{"compound": "InGaSSe", "space_group": "#160", "method": "PBE+D3", "bulk modulus B [GPa]": 33}